First-principles data

Q: What does DFT (PBEsol) give for LiYNiSn in F-43m?
A: The bulk modulus is 90 GPa.

Q: What does SevenNet-0 (machine-learned potential) give for Ca6 In2 O1 in Fm3̄m?
A: The bulk modulus is 32 GPa.

Q: What does mBEEF give for La4 Pd1 Pt3 Si4 in C2 (+2% biaxial strain in the (001) plane, other dimensions held)?
A: The density of states within about 0.4 eV of the Fermi level is 0.608 states/eV per atom.

Task: estimate the WC result for B1 Ga1 P2 in P3m1.
Answer: formation energy -0.16 eV per atom

Task: estimate the optB88-vdW result for Br3 Hg1 Rb1 in Pm3̄m (remark: without LO-TO splitting).
Answer: highest zone-center phonon frequency 167 cm⁻¹

Q: What does DFT (r2SCAN) give for Au2 Bi1 Cl6 Tl1 in R3̄?
A: The density is 5.559 g/cm³, the mean distance to the nearest neighbour is 2.551 Å and the lattice constant a is 7.317 Å.

Task: estimate the DFT (r2SCAN) result for F6 Li2 Nb1 in P312.
Answer: density of states within about 0.2 eV of the Fermi level 0.827 states/eV per atom

Q: What does SOGGA give for plutonium monosulfide (PuS) in P6₃/mmc (started as NiAs type)?
A: The formation energy is -1.70 eV per atom.
As measured, PuS (Fm-3m) has a formation enthalpy of -105 kcal/mol, or -2.2766 eV/atom (298 K).